Simulation summary

the gas-phase reaction GeH3(SiMe3) → GeH3 + SiMe3 by PBE0-D3(BJ) → Ge-L bond length in the reactant (L = leaving ligand, bound through Si) 2.378 Å, total bond order to the leaving ligand (Wiberg-Mayer analysis) 0.93, relaxed force constant of the breaking bond 158 N/m, Bader charge of the leaving ligand in the reactant 0.39 e, vertical bond dissociation energy, electronic energy only 319 kJ mol⁻¹
gas-phase reaction GeMe3(SiCl3) → GeMe3 + SiCl3 by PBE0-D3(BJ) → Ge-L bond length in the reactant (L = leaving ligand, bound through Si) 2.375 Å, total bond order to the leaving ligand (Wiberg-Mayer analysis) 0.85, relaxed force constant of the breaking bond 157 N/m, Bader charge of the leaving ligand in the reactant -0.22 e, vertical bond dissociation energy, electronic energy only 326 kJ mol⁻¹